First-principles data

When MoO(NH2)(OH) adsorbed on Mo/N-terminated β-Mo2N(001) is calculated with optB88-vdW//rev-vdW-DF2 (remark: the same calculation in rev-vdW-DF2 missed its lab check), the reaction energy to form it from solid molybdenum and gaseous NH3, H2O and H2 is -3.16 eV.
We ran r²SCAN+rVV10 on tetragonal (P42/nmc) HfO2 with Ta on 12.5% of the cation sites and N on 6.25% of the anion sites (stress-free, one quasi-random Hf28Ta4O60N4 cell) (remark: the tetragonal cell is distorted, and is tetragonal only on average) and found that its effective coordination number of nitrogen is 3.3 and its mean bond length at N sites is 2.070 angstrom.
We ran DFT-HSE06 on H_O in low-density a-InGaZnO4 (5.53 g/cm³) (avg. of 3 sites, NN = 1 Ga + 2 Zn, εF at CBM, vs. 1/2 O2 and 1/2 H2) (remark: a learned potential made the glass; not checked against measurements) and found that its energy of formation for charge state +1 is 2.85 eV.
When C interstitial migration in ZrN (No. 225) (at rest C takes a site of N and pushes that atom out, under 1 bar each of CH4 and H2, as if the solution stayed dilute and no compound formed) is calculated with PBEsol + harmonic transition-state theory on rescaled r²SCAN geometries and vibrations (remark: not checked against measurements), the log10 permeability in atoms/(m·s) at 100 °C is -71.7, the log10 permeability in atoms/(m·s) at 400 °C is -27.3 and the log10 permeability in atoms/(m·s) at 800 °C is -6.5.